Calculated properties

Compound & System & Method & Remark & Result \\
\hline
Sn3 cluster on Ag(111) & most favorable adsorption geometry found, cluster unreacted with the surface & DFT (PBEsol) & the same calculation in r2SCAN+rVV10 missed its lab check; the program warned about an electronic state & average energy per atom needed to remove all atoms of the cluster from the surface to vacuum as free atoms 3.70 eV \\
adsorbed Pd cluster of size n = 3 on an isolated MoS$_2$ monolayer with a 1/16 fraction of S vacancies in its top S plane & most favorable adsorption geometry found, cluster unreacted with the surface & r²SCAN+rVV10 & this method missed its lab check; the flat form isn't level & average energy per atom needed to remove all atoms of the cluster from the surface to vacuum as free atoms 3.41 eV \\
a 4-atom Sb cluster on bare Si(100), with buckled dimers (p(2×2)) & lowest form found, unreacted with the surface & DFT (PBEsol) & the same calculation in r2SCAN+rVV10 missed its lab check & average energy per atom needed to remove all atoms of the cluster from the surface to vacuum as free atoms 3.75 eV; E_2 + E_2 − E$_N$ (adsorbed clusters, N the total number of atoms) -0.78 eV \\